Calculated properties

crystal & symmetry & system & theory & result \\
\hline
ordered Hf0.5Zr0.5SiO4 & No. 119 & neutral O vacancy (site 1 of 2), 36-atom supercell & SCAN & calculated widest gap near the Fermi level 3.077 eV; calculated gap between filled and empty levels 3.077 eV \\
As1 B2 Sb1 & No. 160 & neutral B vacancy (next to 1 As and 3 Sb), 32-atom supercell & r2SCAN & mean outward shift of the defect site's first shell of neighbours -0.051 Å; largest shift of a host atom 0.075 Å \\